At the transition-state theory on r2SCAN+rVV10 (no better than guessing on published processes) level, the initial uptake of WF6 with no inhibitor on bare Co(0001) surface relative to amorphous SiO2 with 4.1 OH nm⁻² (P_prec = 10 Pa) (remark: this method missed its lab check on sticking probabilities; first steps on ideal surfaces, not a film's selectivity; one patch of a glass that a learned potential made; the limits are for a further step that takes 1 s or no time; the slab has a lower form; this approach missed its lab check on selectivity; uptake on Co(0001) may be too high) shows a lower bound on the orders of magnitude by which uptake is faster on Co(0001) than on SiO2 at 250 °C of -0.3, a lower bound on the orders of magnitude by which uptake is faster on Co(0001) than on SiO2 at 400 °C of -2.8, a lower bound on the orders of magnitude by which uptake is faster on Co(0001) than on SiO2 at 550 °C of -4.4, a maximum log10 ratio of uptake rates, Co(0001) over SiO2, at 250 °C (upper bound) of 4.8, a maximum log10 ratio of uptake rates, Co(0001) over SiO2, at 400 °C (upper bound) of 4.8 and a maximum log10 ratio of uptake rates, Co(0001) over SiO2, at 550 °C (upper bound) of 4.6.